Simulation summary

Compound; Symmetry; Functional; Result
NbFeB; Pnma; r2SCAN + spin-orbit coupling; "orbital magnetic moment of niobium with spins along the b axis -0.014 Bohr magnetons; orbital moment per Nb atom (M ∥ c) -0.008 Bohr magnetons"
C28H20Fe2N4O20Sr; P-1; r2SCAN + spin-orbit coupling; "m_L(Fe) with the spin axis along [1 −0.42 −0.61] 0.016 Bohr magnetons; m_L(Fe) with the spin axis along [−0.14 1 −0.73] 0.016 Bohr magnetons"
SrCr2B6; Immm; r2SCAN + spin-orbit coupling; orbital moment μ_L of Cr with magnetisation parallel to [3 −2 0] -0.009 Bohr magnetons
Y2CoC; Immm; r2SCAN + spin-orbit coupling; orbital magnetic moment of yttrium with spins along the b axis -0.005 Bohr magnetons